crystal  space group  method  volume [Å3/atom]
BaMn2As2 (barium manganese arsenide)  I4/mmm, No. 139  optB86b-vdW  21.6